DFT results

Compound  System  Method  Remark  d(Pd–H) [Å]  Length of the shortest palladium–palladium bond [Å]  Length of the longest palladium–palladium bond [Å]  Pd–Si(ads) bond length [Å]
adsorbate-free Pd (111) facet  surface Pd atom (bonded to H and 9 Pd, and to Si of the adsorbate; 0.1 Å above the adsorbate-free surface's top heavy atom; one of 6 alike) beside reacted trisilylamine (split into H6NSi3 (on Pd) and 3 × H (on Pd)), adsorbed at a surface density of 0.95 × 10¹⁴ per cm²  r2SCAN+rVV10  other products may be lower  1.84  2.74  2.82  2.30